Computed values

Compound & Space group & Case & Method & Co displacement from the ideal lattice site [Å] \\
\hline
alpha-Al2O3 & R-3c & Co on Al's site, charge -1, 3 unpaired electrons & r2SCAN & 0.11 \\
boron nitride & No. 216 & boron-site cobalt, charge -1, 3 unpaired electrons & r2SCAN & 0.00 \\